Computed values

C vacancy near the SiO2/4H-SiC(1-100) interface, on the 4H-SiC side, 2.0 Å from interface 1, site with 4 Si nearest neighbors
functional: HSE
remark: one site in one model
net spin moment (charge state -1): 1 μB
shortest distance across the vacancy, Si-Si (charge state -1): 2.44 Å
largest Hirshfeld spin of one atom, on Si (charge state -1): 0.23 μB

self-trapped holes (a peroxide at charge +2) in amorphous Ga-Zn oxide (Ga:Zn = 1:5), on atoms near (within a few Å of) an O site of the highest valence state, which started with one Ga bond of 1.89 Å and Zn bonds of 2.02, 2.08 and 2.16 Å
functional: HSE06 (relaxed in HSE06)
remark: a learned potential made the glass; not checked against measurements, and a related check on crystals missed; one site in one model
transition level below conduction band (+2/0): 1.52 eV
transition level above valence band (+2/0): 1.08 eV

shorted capacitor of tetragonal (P4mm) PbZr0.5Ti0.5O3 (001) between Ru(0001) electrodes, 11 cation planes thick, ending in PbO, ordered alloy, hcp Ru strained to fit the film, single domain
functional: r2SCAN+rVV10
remark: not checked against measurements; an interface reacted
out-of-plane polarization in the film's middle as a share of the bulk's: 109 %

Ge solute at the (11-24)[1-100] symmetrical tilt grain boundary in hcp Ru, site of lowest segregation energy, one solute atom per 0.65 nm²
functional: r²SCAN
shortest Ge-Ru distance from the solute: 2.36 Å
Bader charge of the Ge solute: 0.20 e
Voronoi volume of the Ge solute: 14.2 Å³

cubic copper (Fm-3m, #225), Ni-Cl pair (Ni on Cu's site and Cl on Cu's site), 108-site supercell, pair separation 3.72 Å, lattice-site separation 3.57 Å, 4 common host neighbors
functional: r²SCAN
magnetic moment of Ni: 0.00 μB
magnetic moment of Cl: 0.00 μB

tetragonal (P42/nmc) HfO2 with La on 3.12% of the cation sites, Y on 3.12% of the cation sites and compensating vacancies on 1.56% of the O sites, stress-free, one quasi-random Hf30LaYO63 cell
functional: HSE
remark: not checked against measurements; the tetragonal cell is distorted, and is tetragonal only on average
shortest edge of the pseudocubic cell: 5.102 Å
middle edge of the pseudocubic cell: 5.105 Å
longest edge of the pseudocubic cell: 5.186 Å

surface step TaCl5* + Si* → TaCl4* + SiCl* on the Si-terminated TaSi2(10-12) surface carrying 11.8 preadsorbed Si per nm², supercell area of 1.53 nm²
functional: harmonic transition-state theory on optB88-vdW//rev-vdW-DF2
remark: the same calculation in rev-vdW-DF2 missed its lab check on clean surfaces' barriers; a ligand has nearly left the adsorbed molecule; the surface itself rearranges; may be too fast, as any rise to the separated fragments isn't counted
log10 of the forward rate constant in s⁻¹ (200 °C, per site at unit coverages): 5.7
log10 of the forward rate constant in s⁻¹ (300 °C, per site at unit coverages): 6.9
log10 of the forward rate constant in s⁻¹ (400 °C, per site at unit coverages): 7.8

In-Ga-O in the amorphous phase (In:Ga at. ratio 2:1), O atom (of a hydroxyl; neighbours In at 2.20 Å (which has 6 O), In at 2.20 Å (7 O), In at 2.48 Å (6 O); H at 0.989 Å; 0.99 Å from the defect) at interstitial H (charge +1; as a hydroxyl; nearest metals In at 2.5 Å, In at 2.6 Å, Ga at 2.6 Å, In at 3.0 Å and In at 3.3 Å), broadened by 1 eV, energy scale aligned to the experimental peak of ZnO
functional: r2SCAN with a full core hole
remark: not checked against measurements; a learned potential made the glass
peak cross-section of the O K-edge absorption (1st of 3 peaks): 0.95 Mb
peak cross-section of the O K-edge absorption (2nd of 3 peaks): 0.99 Mb
peak cross-section of the O K-edge absorption (3rd of 3 peaks): 1.20 Mb

bare, unpassivated (110) NiAl, N atom (in a molecule with no bond to the surface; bonded to 2 C and Ta; N-C 1.44 to 1.45 Å, N-Ta 2.04 Å; one of 4 alike) of intact adsorbed Ta(NMe2)5, surface concentration Γ = 1.08 nm⁻²
functional: RPBE ΔSCF on r2SCAN+rVV10 geometries
remark: its lab check passed, but had no case like this; the hole is probably overscreened in this small cell
core-level N 1s binding energy (from the Fermi level, calibrated to one measured line): 397.64 eV

monoclinic HfO2 (P21/c), C on O's site next to interstitial Cu, charge 0, spin 1/2, on the O site with 4 Hf at a mean 2.20 Å, about C1 symmetry, nucleus: Hf with 6 O at 2.04 to 2.31 Å and 1 C at 2.21 Å, 2.21 Å from the atom with the most spin
functional: HSE
remark: hardly checked against measurements for such a metal; the isotropic part lacks core polarization
isotropic ¹⁷⁷Hf hyperfine coupling a: -9.06 MHz
axial ¹⁷⁷Hf hyperfine coupling b (A∥ = a + 2b): 1.36 MHz

the reaction [CH3][N]1[SiH]2[N]([CH3])[C]12[CH3]* → [CH3][N]1[Si]2[N]([CH3])[C]12[CH3]* + H* on Ni(111)
functional: rev-vdW-DF2
remark: it probably has a faster way to split
Si-H distance in the transition state (breaking bond): 1.99 Å
magnitude of the transition state's imaginary frequency (rigid slab): 428 cm-1
net Bader charge on the adsorbate in the transition state: 0.66 e

hydroxylated wurtzite ZnO(0001) surface with a bridging OH density of 5.6 nm⁻², reaction O-H* + Ti(OiPr)4 → O-Ti(OiPr)3* + iPrOH (first ligand exchange), 1.08 nm² supercell
functional: HSE06-D3(BJ)//r2SCAN+rVV10
remark: r2SCAN+rVV10 missed its lab check on barriers; crowded by its periodic images; the polar slab has an unscreened field
activation barrier (from the adsorbed state): 0.82 eV
transition-state energy (relative to the separated reactants): -1.92 eV
reverse barrier (from the adsorbed products): 0.22 eV

hydroxylated α-Al2O3(0001) (15.3 bridging OH/nm²), band of the antisymmetric Si-O stretch of O bonded to two Al and Si (mixed with the rock of CH3 bonded to Si; one mode per cell) at the reacting site after the step O-H* + O-SiMe2(NMe2)* → (O)2SiMe2* + HNMe2 (earlier: SiMe2(NMe2)2 binds at O-H and loses NMe2 as HNMe2), 1.4 nm² surface cell
functional: r2SCAN+rVV10
remark: the product may have lower forms
mean length of the stretching bonds: 1.663 Å
Cartesian force constant between the bond's two atoms (along the bond): 20.5 eV/Å²
share of the named motion in the band: 53 %

gas-phase abstraction reaction of Cl atoms with Ga(C2H5)3 to give Ga(C2H4)(C2H5)2 and HCl
functional: ωB97X-D3(BJ)
Hirshfeld charge on the Ga in the first product: 0.42 e
Cl-H distance (new bond in the second product): 1.28 Å
Cl-H Mayer bond order (new bond in the second product): 0.99
Hirshfeld charge on the Cl in the second product: -0.13 e

aluminum nitride, pair made of zinc on the aluminum site and calcium on the aluminum site (Zn_{Al}–Ca_{Al}), charge +1, spin 3/2, about Cs symmetry, nucleus: Al with 4 N at 1.86 to 1.90 Å, 1.9 Å from the atom with the most spin, mean of 2 alike, the lower in isotropic coupling's size of 2 such
functional: DD-PBE0 on HSE06 geometries
remark: a state with opposed spins is lower; the ground state is unsure; the isotropic part lacks core polarization
isotropic ²⁷Al hyperfine coupling a: -9.15 MHz
axial ²⁷Al hyperfine coupling b (A∥ = a + 2b): 0.31 MHz

P diffusion along the Σ5 (001) twist grain boundary in fcc Rh
functional: GGA-PBEsol
remark: the same calculation in r2SCAN missed its lab check
segregation energy from its most stable site in bulk Rh (negative if bound): -1.19 eV

C diffusion along the Σ11 (113)[1-10] symmetric tilt grain boundary in fcc Au
functional: GGA-PBEsol
remark: the same calculation in r2SCAN missed its lab check
segregation energy from its most stable site in bulk Au (negative if bound): -0.72 eV

gallium nitride, pair made of sulfur on the nitrogen site and fluorine on the nitrogen site (S_{N}–F_{N}), spin magnetic moments of 0 and 1 μB in charge states +3 and +2, respectively, metastable in charge state +3
functional: DD-r2SCAN
remark: one charge is never the lowest (negative U); the pair isn't bound at some charges; one vibration describes it poorly; such barriers missed their lab check, and real ones can be far lower
classical capture barrier from the configuration-coordinate curves (hole capture at charge +2): 0.16 eV

short-circuited stack of SrO-terminated SrRuO3(001) bottom electrode, tetragonal P4mm PbTiO3 (001) film and Pd(001) top electrode, 17 cation planes thick, ending in TiO2, cubic perovskite SrRuO3 and fcc Pd strained to fit the film, abrupt single-domain model, at the bottom electrode
functional: LDA on r2SCAN+rVV10 geometries
remark: the same calculation in r2SCAN+rVV10 missed its lab check; sensitive to spin; a band edge is near the Fermi level in r2SCAN+rVV10, so carriers may spill into the film; carriers spilled into the film in r2SCAN+rVV10, so barriers and fields reflect a pinned band edge, not the interface; includes any change in the interface's bonding
change in the electron barrier on polarization switching (pointing away from the electrode minus toward it): 1.41 eV

SrF2(111), reaction Sr(PEt3)* + 2 F* → Sr vacancy + SrF2(PEt3)(g) at a top Sr atom (originally bonded to 7 F), 1.29 nm² cell
functional: ωB97M-V//r2SCAN+rVV10
remark: not checked against measurements
desorption energy of the etch product: 6.81 eV

reaction Ru(dmbd)(CO)3* → Ru(CH3C(CH2)C(CH2)CH2)(CO)3* + H* on Al-terminated RuAl(100) precovered with 14.9 Al per nm², 1.61 nm² cell, dmbd: 2,3-dimethylbutadiene
functional: rev-vdW-DF2
remark: this method missed its lab check on clean surfaces' barriers; the surface itself rearranges; an adsorbed state may be short-lived; the barrier may be far too high, as the path may not begin at the reactant's lowest pose; the layer is metastable; DFT didn't follow the whole path
activation barrier from the adsorbed reactant: 1.45 eV

4H-silicon carbide, platinum on the silicon site (Pt_{Si}), 4H polytype, charge 0, spin 1, on the hexagonal site of Si, about Cs symmetry, nucleus: C with 3 Si at 1.85 to 1.86 Å and 1 Pt at 2.09 Å, 2.09 Å from the atom with the most spin
functional: HSE
remark: the ground state is unsure
principal ¹³C hyperfine value (smallest in size): 11.8 MHz
principal ¹³C hyperfine value (middle in size): 14.8 MHz
principal ¹³C hyperfine value (largest in size): 45.0 MHz
core-polarization part of the isotropic ¹³C hyperfine coupling: -13.1 MHz

amorphous oxide with a metal composition of In:Ga:Zn = 1:1:2, Ga atom (bonded to 4 O and 1 H; to 4 O without the defect; 1.74 Å from the defect) at interstitial H (charge -1; as H on metal; nearest metals Zn at 1.7 Å, Ga at 1.7 Å, Zn at 2.6 Å, Ga at 3.2 Å and In at 3.3 Å)
functional: LAK on r2SCAN geometries
remark: such values missed their lab check; a learned potential made the glass; usually not the lowest form at this charge; includes a lasting rearrangement of the glass
quadrupole coupling C_Q of ⁷¹Ga: 21.4 MHz

otherwise clean InP(110), reaction C2H5* + H* → C2H6(g) (recombinative desorption) at two bonded surface atoms (In-C2H5 and P-H), 1.47 nm² cell
functional: RPBE//r2SCAN+rVV10
remark: r2SCAN+rVV10 missed its lab check on barriers; a higher saddle may lie on the way
activation barrier: 1.70 eV
reverse barrier (from the adsorbed products): 2.17 eV